Simulation summary

crystal  symmetry  case  method  result
Mo2IrB6  Cmcm  -  DFT (r2SCAN)  B0 307 GPa
GaZnGeN3  Cc  -  hybrid DFT (HSE06)  formation energy from the elements -0.35 eV/atom
IrMnP8  C2/c  -  DFT-PBEsol  calculated density 5.45 g cm⁻³; ΔE vs. competing phases 47 meV/atom
Ca4ScN3  R-3m  spin-orbit: if heavy  DFT (r2SCAN)  electrical resistivity due to phonon scattering at 300 K in the direction of highest conductivity (r²SCAN plus any spin-orbit coupling correction) 5.09 μΩ·cm; ρ_max/ρ_min over directions (r2SCAN, SOC-corrected where applicable) 131.62; electrical resistivity due to phonon scattering at 77 K in the Ziman approximation, using r2SCAN with any correction for spin-orbit interaction 0.64 μΩ·cm; r2SCAN phonon-limited temperature coefficient of resistivity α at 300 K with any correction for spin-orbit coupling 0.422 % per K; Drude momentum relaxation time of electrons at 300 K in r2SCAN, with any spin-orbit coupling correction included 90.3 fs; plasma energy ħω_p calculated with r2SCAN, including any SOC shift 2.67 eV
NiCs3O3  P-1  -  r²SCAN+U  max. atomic moment 1.83 μB; magnetic polarization J 0.00 T; lowest energy among non-FM spin configurations, referenced to FM -1 meV per magnetic atom
Sn4PtNa16Te12  I23  -  hybrid DFT (HSE06)  net magnetization 0.00 μB per atom
Zn4MgO5  Imm2  -  DFT (r2SCAN)  calculated density 5.15 g cm⁻³; ΔE vs. competing phases 32 meV/atom; E_coh per atom 4.05 eV/atom
TaNaO2  P-6m2  -  DFT (r2SCAN)  formation energy from the elements -2.42 eV/atom
Al2CuNi (111)  Fm-3m  ISPIN = 1  DFT (r2SCAN)  workfunction 4.25 eV
Mg2LaLi (131)  Cmcm  -  DFT (r2SCAN)  workfunction 3.10 eV
InAsF6  R-3  -  r²SCAN+rVV10  net magnetization 0.00 μB per atom
NbBiO4  P2/c  -  r²SCAN+rVV10  formation energy from the elements -2.35 eV/atom
ZnZr3  P4/mmm  spin-orbit: if heavy  r²SCAN with the coupling to phonons  r2SCAN electronic specific heat coefficient γ, including any spin-orbit correction 16.52 mJ/(mol K²)
GaAlO3  Pna21  -  DFT (r2SCAN)  shear elastic modulus 94 GPa; Young's modulus 245 GPa
Nb3Sb  Pm-3n  -  DFT-PBEsol  shear elastic modulus 90 GPa; Young's modulus 233 GPa
FeCs2O4  Pnma  -  r²SCANh  calculated bandgap energy 3.11 eV
La2AcRhO7  Cmcm  -  DFT (r2SCAN)  formation energy from the elements -2.81 eV/atom
ScSiTe3  R-3  -  HSE06+D3  formation energy from the elements -0.81 eV/atom
PbSe4  P1  -  r²SCAN+rVV10  formation energy from the elements -0.23 eV/atom
Ti3Mg2O8  C2/m  -  r²SCANh  average volume per atom 10.9 Å^3/atom
Pd3Cu2O8  P-1  -  r²SCAN+U  formation energy from the elements -0.61 eV/atom
Tl2Ge2Te3  C2/c  -  r²SCAN+rVV10  formation energy from the elements -0.12 eV/atom
RuWB4  P-6m2  -  DFT (r2SCAN)  calculated density 9.89 g cm⁻³; ΔE vs. competing phases 44 meV/atom; E_coh per atom 6.82 eV/atom; N(EF) 0.33 per eV per atom
ReCsO4  P213  -  PBE0  ion-clamped dielectric constant 2.25; lowest optical phonon frequency at Γ -17 cm-1; highest Γ-point phonon frequency including LO–TO splitting 1036 cm-1